Simulation summary

molybdenum-doped GeO2 in the rutile (P42/mnm) structure (Mo on 4.17% of Ge sites, 1.5×10²¹ Mo atoms per cm³), neutral dopants in a periodic supercell, undoped r2SCAN lattice parameters, without SOC by LAK on r²SCAN geometries (remark: not checked against measurements) -> calculated mean energy of the third-lowest majority-spin Mo d level in the gap (above the valence band edge) 2.83 eV, calculated bottom of the third-lowest majority-spin Mo d level in the gap (above the valence band edge) 2.81 eV, calculated top of the third-lowest majority-spin Mo d level in the gap (above the valence band edge) 2.85 eV, filling of the third-lowest majority-spin Mo d level in the gap 0.0 %, share on Mo of the third-lowest majority-spin Mo d level in the gap 77 %